1. BaSrGa2Sn2 (space group P4mm): PBEsol cell volume per atom 29.6 Å^3/atom
2. InAl4PSb4 (space group R3m): MS-PBEl cell volume per atom 29.1 Å^3/atom